A neutral O interstitial defect (O_i) in H6IrNaRa [F-43m, #216] (supercell of 36 atoms) was studied in TASK, where its total spin magnetic moment of the cell equals 1.998 μ_B and its maximum site-projected spin moment equals 1.268 μ_B.
Within rVV10, a neutral H interstitial in YHBr2 [R3m] (28-atom cell) is found to have a total spin magnetic moment of the cell of 0.985 μ_B and a maximum site-projected spin moment of 0.062 μ_B.
Within r²SCAN, Cd substituting for Al (Cd_Al) in AlO6Y3 [Cmc21, #36] (1 in every 4 substituted) is found to have a total spin magnetic moment of the cell of 1 μ_B and a maximum site-projected spin moment of 0.482 μ_B.
Within DFT-LDA, Mn substituting for Ge in orthorhombic MgGeN2 [Pna21] (1 in 8) is found to have a total spin magnetic moment of the cell of 3 μ_B and a maximum site-projected spin moment of 2.575 μ_B.
Cr substituting for Li (Cr_Li) (site 1 of 2) in Föppl-structure dilithium peroxide (1 in every 36 substituted) was studied in WC, where its total spin magnetic moment of the cell equals 3 μ_B and its maximum site-projected spin moment equals 1.395 μ_B.
Al substituting for Ge (site 1 of 5) in Sn2Ge6Se7Te [Cm] (1 in 12) was studied in r²SCAN+rVV10, where its total spin magnetic moment of the cell equals 1 μ_B and its maximum site-projected spin moment equals 0.210 μ_B.
Within r²SCAN, Lu substituting for Sr (Lu_Sr) in rock-salt strontia [Fm-3m, #225] (1 in every 16 substituted) (remark: doubtful: the moment doesn't fit the electron count, so bands are partly filled on this k-mesh) is found to have a total spin magnetic moment of the cell of 0.776 μ_B and a maximum site-projected spin moment of 0.029 μ_B.
Within PBEsol+SOC, vanadium substituting for Si in hexagonal tungsten silicide [P6222, #180] (1 in every 18 substituted) (remark: doubtful: the moment doesn't fit the electron count, so bands are partly filled on this k-mesh) is found to have a total spin magnetic moment of the cell of 0.832 μ_B, a maximum site-projected spin moment of 0.655 μ_B and a largest absolute orbital contribution to an atom's magnetic moment of 0.014 μ_B.
In substituting for Co (In_Co) (site 2 of 2) in cobalt pyroborate [P-1, #2] (1 in every 8 substituted) was studied in GGA-PBEsol, where its total spin magnetic moment of the cell equals 20 μ_B and its maximum site-projected spin moment equals 2.468 μ_B.
Ti substituting for Zn (Ti_Zn) in stannite-type Cu2SiTe4Zn (1 in every 5 substituted) was studied in r²SCAN+D3(BJ)-ATM, where its total spin magnetic moment of the cell equals 2 μ_B and its maximum site-projected spin moment equals 1.596 μ_B.
Within GGA-PBEsol, I substituting for Te (I_Te) (next to 1 Ag, 1 In and 2 Mn) in AgInMnTe3 [P1, #1] (1 in every 18 substituted) (remark: doubtful: the moment doesn't fit the electron count, so bands are partly filled on this k-mesh) is found to have a total spin magnetic moment of the cell of 0.703 μ_B and a maximum site-projected spin moment of 4.167 μ_B.
Within TM, W substituting for Ti (W_Ti) in ilmenite-type nickel titanium oxide (1 in every 8 substituted) (remark: not the ground state; doubtful) is found to have a total spin magnetic moment of the cell of 14 μ_B and a maximum site-projected spin moment of 1.579 μ_B.
Te substituting for Br (Te_Br) (site 2 of 2) in Br6K2SnSr [R3, #146] (dopant: Te, 16.7%) was studied in rSCAN (remark: doubtful: the moment doesn't fit the electron count, so bands are partly filled on this k-mesh), where its total spin magnetic moment of the cell equals 0.500 μ_B and its maximum site-projected spin moment equals 0.214 μ_B.
A neutral vacant Sc site (Va_Sc) in Ba2FeO6Sc [Fm-3m, #225] (supercell of 40 atoms) was studied in GGA-PBEsol (remark: not the ground state; doubtful: the cell isn't fully relaxed), where its total spin magnetic moment of the cell equals 11.71 μ_B and its maximum site-projected spin moment equals 2.139 μ_B.
As9BiIn8 [R3m, #160] (distant pair) was studied in HSE (remark: doubtful), where its total spin magnetic moment of the cell equals 0.250 μ_B and its maximum site-projected spin moment equals 0.024 μ_B.
Within GGA-PBEsol, a neutral vacant Sr site (Va_Sr) in BiN2SbSr6 [Fm-3m, #225] (supercell of 30 atoms) (remark: doubtful) is found to have a total spin magnetic moment of the cell of 0.443 μ_B and a maximum site-projected spin moment of 0.052 μ_B.
A neutral Se antisite on the Ga site (Se_Ga) in GaIn3Se3Te [Pmn21, #31] (supercell of 32 atoms) was studied in OFR2, where its total spin magnetic moment of the cell equals 1 μ_B and its maximum site-projected spin moment equals 0.330 μ_B.
Ti substituting for Co (Ti_Co) in B20 cobalt monosilicide (1 in every 16 substituted) was studied in optB86b-vdW (remark: doubtful: the moment doesn't fit the electron count, so bands are partly filled on this k-mesh), where its total spin magnetic moment of the cell equals 2.256 μ_B and its maximum site-projected spin moment equals 0.499 μ_B.
Within GGA-PBEsol, As substituting for O (As_O) (4-fold site) in pyrochlore indium pyrosilicate (1 in every 28 substituted) is found to have a total spin magnetic moment of the cell of 1 μ_B and a maximum site-projected spin moment of 0.178 μ_B.
S substituting for O (S_O) (site 3 of 3) in FeKO6Ti2 [C2/c, #15] (1 in every 24 substituted) was studied in LDA+U (remark: not the ground state), where its total spin magnetic moment of the cell equals 20 μ_B and its maximum site-projected spin moment equals 4.086 μ_B.
A neutral vacant Rb site (Va_Rb) in AuBi2Cs3Rb2 [R-3m, #166] (supercell of 32 atoms) was studied in MS1, where its total spin magnetic moment of the cell equals 0.920 μ_B and its maximum site-projected spin moment equals 0.051 μ_B.
Within r²SCAN+D3(BJ), F substituting for O (F_O) (site 3 of 7) in GeO10Si4 [Cm, #8] (1 in every 20 substituted) is found to have a total spin magnetic moment of the cell of 1 μ_B and a maximum site-projected spin moment of 0.181 μ_B.
Bi substituting for S in 1T-PtS2 [P-3m1] (1 in 18) was studied in DFT-LDA (remark: doubtful), where its total spin magnetic moment of the cell equals 0.234 μ_B and its maximum site-projected spin moment equals 0.023 μ_B.
Within GGA-PBEsol, a neutral Ga antisite on the As site (Ga_As) (site 1 of 4) in Al7As4GaP4 [P1, #1] (supercell of 32 atoms) (remark: doubtful) is found to have a total spin magnetic moment of the cell of 0.500 μ_B and a maximum site-projected spin moment of 0.071 μ_B.
Within GGA-PBEsol, N substituting for O (site 1 of 4) in MgNiP2O7 [C2] (1 in 21) (remark: doubtful: the moment doesn't fit the electron count, so bands are partly filled on this k-mesh) is found to have a total spin magnetic moment of the cell of 6.85 μ_B and a maximum site-projected spin moment of 1.698 μ_B.
A neutral Te-on-Cd antisite (site 2 of 4) in Cd4Hg2S3Te3 [P1] (24-atom cell) was studied in PBEsol+D3(BJ), where its total spin magnetic moment of the cell equals 0.000 μ_B and its maximum site-projected spin moment equals 0.000 μ_B.
Within GGA-PBEsol, Br substituting for O (Br_O) in ringwoodite (dimagnesium silicate) (1 in every 32 substituted) is found to have a total spin magnetic moment of the cell of 1 μ_B and a maximum site-projected spin moment of 0.119 μ_B.
Within N12, a neutral vacant I site (Va_I) in IK2LaO6 [Fm-3m, #225] (supercell of 40 atoms) (remark: doubtful: the moment doesn't fit the electron count, so bands are partly filled on this k-mesh) is found to have a total spin magnetic moment of the cell of 0.843 μ_B and a maximum site-projected spin moment of 0.056 μ_B.
Within GGA-PBEsol, a neutral vacant O site (Va_O) (site 1 of 4) in sigma-nickel diphosphate (supercell of 44 atoms) (remark: not the ground state) is found to have a total spin magnetic moment of the cell of 16 μ_B and a maximum site-projected spin moment of 1.629 μ_B.
Within GGA-PBEsol, Co substituting for Zn (Co_Zn) in zinc telluride [P6422, #181] (1 in every 12 substituted) (remark: doubtful: the moment doesn't fit the electron count, so bands are partly filled on this k-mesh) is found to have a total spin magnetic moment of the cell of 2.87 μ_B and a maximum site-projected spin moment of 1.999 μ_B.
Al substituting for Sn (Al_Sn) (site 2 of 4) in a sheet of HfSSe9Sn4 (dopant: Al, 12.5%) was studied in r²SCAN (remark: doubtful), where its total spin magnetic moment of the cell equals 0.333 μ_B and its maximum site-projected spin moment equals 0.066 μ_B.
Si substituting for Al (site 2 of 5) in Ga3Al5N7P [P3m1] (1 in 15) was studied in optB88-vdW (remark: doubtful), where its total spin magnetic moment of the cell equals 0.467 μ_B and its maximum site-projected spin moment equals 0.051 μ_B.